First-principles data

* SiSrZn (P6₃/mmc): r2SCAN V/N 24 Å³ per atom
* Au₄Fr₄SSe₃ (Imm2), at 4.5 GPa: PBEsol V/N 30 Å³ per atom
* Ir4Ni2AlIn5 (I4/mmm): HSE06 V/N 16 Å³ per atom
* orthorhombic CuO₂Sr: PET-MAD-S 1.6 (machine-learned potential) V/N 14 Å³ per atom
* GaO (Immm), at 2 GPa: r2SCAN V/N 13 Å³ per atom
* Al₃Sc₂Zn (R-3m), +1.5% equibiaxial strain in (0001): PET-OMat-S (machine-learned potential) V/N 18 Å³ per atom
* BGaIn₂P₂Sb₂ (Pmm2): r2SCAN V/N 24 Å³ per atom
* Ag₂FrRbSeTe (C2/m): PET-MAD-S 1.6+D3(BJ) (machine-learned potential) V/N 33 Å³ per atom